Calculated properties

MS1 gives GaAlSb2 in Pmc21 a volume per atom of 29.5 Å³ per atom.
DFT (PBEsol) predicts that Cs2AuCdI in P4/nmm (P = 6 GPa) has a lowest q = 0 optical phonon frequency ν_opt (minus sign if imaginary) of 17.94 cm-1.
rMS-RPBEl predicts that Ru4Al3Sn in Im-3m (remark: doubtful: it includes the strain energy of another functional's geometry) has a mixing enthalpy with respect to Pm-3m RuAl and Pm-3m RuSn of -5.059 meV per atom.
r²SCAN+SOC gives Al3GaN2AsP in Cm (remark: doubtful: it includes the strain energy of another functional's geometry) a ΔHf of -0.66 eV/atom.